Simulation summary

Formula	Space group	System	Method	Remark	Defect formation enthalpy ΔHf [eV]
RbInP (rubidium indium phosphide)	#12	neutral interstitial F atom, 36-site supercell, all Δμ = 0 relative to the elemental phases	r²SCAN+D3(BJ)	-	-3.5
PtAl₄Si (platinum aluminum silicide)	#166	neutral Si interstitial, 24-site supercell, all Δμ = 0 relative to the elemental phases	DFT-LDA	doubtful: it includes the strain energy of another functional's geometry	1.3
Pt₃Ni₃Ge₄ (platinum nickel germanide)	#38	neutral vacant Ni site (9-fold site), 30-site supercell, all Δμ = 0 relative to the elemental phases	PET-OMat-S (machine-learned potential)	-	0.8
AuInCr₄S₈ (gold indium chromium sulfide)	#216	neutral vacant Cr site, 28-site supercell, all Δμ = 0 relative to the elemental phases	DFT-LDA	doubtful: it includes the strain energy of another functional's geometry	2.6
VNi₁₄Ge (vanadium nickel germanide)	#123	neutral Ge-on-Ni antisite (site 4 of 5), 32-site supercell, all Δμ = 0 relative to the elemental phases	r²SCAN+rVV10	doubtful: it includes the strain energy of another functional's geometry	0.2
CoAlSi (cobalt aluminum silicide)	#216	neutral Al-on-Si antisite, 24-site supercell, all Δμ = 0 relative to the elemental phases	rev-vdW-DF2	doubtful: it includes the strain energy of another functional's geometry	0.4
intermetallic Nb₆WRh	#139	neutral Rh-on-Nb antisite (8-fold site), 32-site supercell, all Δμ = 0 relative to the elemental phases	PET-OMat-S (machine-learned potential)	-	-0.5
Na₂AcYSe₄ (sodium actinium yttrium selenide)	#10	neutral Ac-on-Y antisite, 32-site supercell, all Δμ = 0 relative to the elemental phases	r2SCAN meta-GGA	-	-0.1
Mg2NbRh4In	P4/mmm	neutral In-on-Nb antisite, 32-atom cell, from the pure elements	MACE-MPA-0 (machine-learned potential)	-	-0.1
Mo₃S₃Br	#148	neutral Mo-on-Br antisite, 28-site supercell, all Δμ = 0 relative to the elemental phases	r2SCAN meta-GGA	-	5.0
Sc₅Se₄S	#71	neutral vacant Sc site (site 3 of 3), 30-site supercell, all Δμ = 0 relative to the elemental phases	DFT (PBEsol)	-	0.9
TiHf₄NbC₆ (titanium hafnium niobium carbide)	#156	neutral vacant C site (site 4 of 6), 48-site supercell, all Δμ = 0 relative to the elemental phases	HSE06 hybrid DFT	doubtful: it includes the strain energy of another functional's geometry	1.2